Computed values

C [P6<sub>3</sub>/mmc], cleavage fracture on (0001) planes, graphite-type by r²SCAN+rVV10 (remark: this method missed its lab check; leaves out plastic flow and lattice trapping) → Griffith mode-I fracture toughness 0.107 MPa m^0.5